Simulation summary

optB88-vdW//rev-vdW-DF2 run on reaction Rh(EtCp)(cod)* + O* → Rh(cyclo[C(CHCH3)CHCHCHCH])(cod)* + OH* on Rh(211) precovered with 7.9 O per nm², 1.78 nm² cell, cod: 1,5-cyclooctadiene (remark: the same calculation in rev-vdW-DF2 missed its lab check on clean surfaces' barriers; the layer rearranges into a higher form than its reference, and a lower one may exist; it binds differently on the clean surface; the clean surface's cell may differ in width) finished: ΔΔE_TS (covered − clean, each vs. gas phase) = 2.17 eV